Computed values

Calculations on an O atom (bonded to 2 Ga and 1 Zn; 3.38 Å from the defect) at interstitial H (charge -1; as H on metal; nearest metals In at 1.9 Å, In at 2.1 Å, Ga at 3.1 Å, Ga at 3.1 Å and Zn at 3.4 Å) in low-density a-InGaZnO4 model with ρ = 5.24 g·cm⁻³ with r²SCAN (remark: not checked against measurements; a learned potential made the glass; usually not the lowest form at this charge; without the cell's charged background, about 0.2 eV higher per unit of positive charge; with the core hole its sign may differ) yield an initial-state O 1s binding-energy shift (relative to its element's mean in the defect-free film) of 0.43 eV and an initial-state O 1s binding-energy shift (relative to the same atom without the defect) of 0.10 eV.